* cubic Pb7SnSe8 (Fm-3m, no. 225): PBEsol ΔEf -0.5 eV per atom
* tetragonal Mg2PtRhCu4 (I4/mmm, no. 139): LDA (remark: doubtful: it includes the strain energy of another functional's geometry) ΔEf -0.3 eV per atom